Computed values

Compound & Space group & Case & Functional & Remark & Result \\
\hline
ordered In$_{0.5}$Ga$_{0.5}$Sb(010) slab & Cm & 5.7 Å film & PBEsol & - & mean nearest-neighbour distance 2.904 Å; z$_{max}$ − z$_{min}$ of the slab's atomic positions 3.556 Å; separation of the closest pair of atoms 2.865 Å \\
Ti & - & thin (0001)-oriented layer, about 12 Å thick, with Nb for the outermost Ti & PBEsol & - & mean nearest-neighbour distance 2.866 Å; geometric thickness (center to center of the outermost atoms) 9.313 Å; minimum distance d$_{min}$ from a substitution site to any atom in the rest of the slab 2.876 Å \\
ordered Mg$_{0.5}$Hg$_{0.5}$Se$_{0.5}$Te$_{0.5}$(11-20) slab & P3m1 & 6.7 Å film & PBEsol & - & mean nearest-neighbour distance 2.610 Å; z$_{max}$ − z$_{min}$ of the slab's atomic positions 4.928 Å; separation of the closest pair of atoms 2.516 Å \\
ordered Ga$_{0.5}$Al$_{0.5}$P(11-20) slab & P3m1 & 11.5 Å film & LDA & - & mean nearest-neighbour distance 2.316 Å; z$_{max}$ − z$_{min}$ of the slab's atomic positions 9.938 Å; separation of the closest pair of atoms 2.274 Å \\
Ga$_{3}$P$_{2}$As(010) slab & Imm2 & 5.9 Å film & PBE & - & mean nearest-neighbour distance 2.388 Å; z$_{max}$ − z$_{min}$ of the slab's atomic positions 4.361 Å; separation of the closest pair of atoms 2.357 Å \\
Al$_{6}$As$_{4}$SbP(010) slab & Cm & 6.1 Å film & PBE & - & mean nearest-neighbour distance 2.455 Å; z$_{max}$ − z$_{min}$ of the slab's atomic positions 4.529 Å; separation of the closest pair of atoms 2.424 Å \\
HfSTe & P3m1 & 2D sheet, 3 layers & PBE+D3(BJ) & - & mean nearest-neighbour distance 2.652 Å; geometric thickness (center to center of the outermost atoms) 15.73 Å; mean interlayer d-spacing 6.247 Å \\
Ag$_{2}$CuSn(010) slab & P2$_{1}$/m & 4.6 Å film & PBEsol & - & mean nearest-neighbour distance 2.704 Å; z$_{max}$ − z$_{min}$ of the slab's atomic positions 2.446 Å; separation of the closest pair of atoms 2.606 Å \\
FeCoB$_{2}$(100) slab & Pmn2$_{1}$ & 7.5 Å film & PBE & - & mean nearest-neighbour distance 1.933 Å; z$_{max}$ − z$_{min}$ of the slab's atomic positions 5.895 Å; separation of the closest pair of atoms 1.784 Å \\
hcp Ni(0001) slab & - & 4.0 Å film & PBEsol & - & mean nearest-neighbour distance 2.407 Å; z$_{max}$ − z$_{min}$ of the slab's atomic positions 1.949 Å; separation of the closest pair of atoms 2.407 Å \\
CoFe(10-10) slab & R-3m & 4.3 Å film & PBEsol & - & mean nearest-neighbour distance 2.354 Å; z$_{max}$ − z$_{min}$ of the slab's atomic positions 3.581 Å; separation of the closest pair of atoms 2.291 Å \\
Mn$_{2}$As(100) slab & P4/nmm & 3.6 Å film & PBEsol & - & mean nearest-neighbour distance 2.439 Å; z$_{max}$ − z$_{min}$ of the slab's atomic positions 2.237 Å; separation of the closest pair of atoms 2.416 Å \\
L12 Pd$_{3}$Sn(111) slab & Pm-3m & 9.3 Å film & PBE & - & mean nearest-neighbour distance 2.818 Å; z$_{max}$ − z$_{min}$ of the slab's atomic positions 6.982 Å; separation of the closest pair of atoms 2.801 Å \\
ScSbSTe$_{2}$ & R3m & 2D sheet, 1 layer & PBE+D3(BJ) & - & mean nearest-neighbour distance 2.842 Å; geometric thickness (center to center of the outermost atoms) 6.734 Å; unit-cell edge length a 4.008 Å \\
MnSe2 & Pa-3 & (001) surface, 8.7 Å film & PBEsol & not the ground state & mean nearest-neighbour distance 2.363 Å; z$_{max}$ − z$_{min}$ of the slab's atomic positions 7.650 Å; separation of the closest pair of atoms 2.334 Å \\
ordered PbS$_{0.25}$Se$_{0.75}$(110) slab & P4/mmm & 12.1 Å film & PBEsol & - & mean nearest-neighbour distance 2.816 Å; z$_{max}$ − z$_{min}$ of the slab's atomic positions 9.026 Å; separation of the closest pair of atoms 2.702 Å \\